[r²SCAN] CaBrCl (calcium bromide chloride) (space group P4/nmm, No. 129): magnetic moment = 0.00 Bohr magnetons per atom
[r²SCAN] Os2PtBe (space group F-43m, No. 216): magnetic moment = 0.00 Bohr magnetons per atom